DFT results

formula & case & functional & remark & result \\
\hline
4-atom Re cluster adsorbed on Si(111) whose top Si atoms each carry one CH$_3$ & lowest-energy non-flat-lying structure & r²SCAN+rVV10 & may include a change of the surface itself & shortest Re-Re distance within the cluster 2.24 Å; shortest distance to a surface H atom 2.14 Å; net Bader charge on the cluster 0.03 e; net Hirshfeld spin moment on the cluster 0.1 μB; adhesion energy against the free cluster frozen in this shape (positive if bound) 0.84 eV \\
Re_2 cluster on a 1T-PtSe$_2$ monolayer & lowest-energy non-flat-lying structure & r²SCAN+rVV10 & - & shortest Re-Re distance within the cluster 2.17 Å; shortest distance to a surface Se atom 2.45 Å; net Bader charge on the cluster 0.51 e; net Hirshfeld spin moment on the cluster 2.1 μB; adhesion energy against the free cluster frozen in this shape (positive if bound) 3.51 eV \\
adsorbed Re cluster of size n = 4 on Ta(110) & lowest-energy non-flat-lying structure & r²SCAN+rVV10 & - & shortest Re-Re distance within the cluster 2.36 Å; shortest distance to a surface Ta atom 2.47 Å; net Bader charge on the cluster -2.11 e; net Hirshfeld spin moment on the cluster 0.9 μB; adhesion energy against the free cluster frozen in this shape (positive if bound) 16.78 eV \\
adsorbed Re cluster of size n = 5 on Co(0001) & lowest-energy non-flat-lying structure & RPBE & - & shortest Re-Re distance within the cluster 2.48 Å; shortest distance to a surface Co atom 2.40 Å; net Bader charge on the cluster 0.23 e; net Hirshfeld spin moment on the cluster 1.6 μB; adhesion energy against the free cluster frozen in this shape (positive if bound) 11.12 eV \\
Re_2 on single-layer MoS$_2$ & lowest-energy non-flat-lying structure & r²SCAN+rVV10 & - & shortest Re-Re distance within the cluster 2.18 Å; shortest distance to a surface S atom 2.31 Å; net Bader charge on the cluster 0.61 e; net Hirshfeld spin moment on the cluster 2.2 μB; adhesion energy against the free cluster frozen in this shape (positive if bound) 3.09 eV \\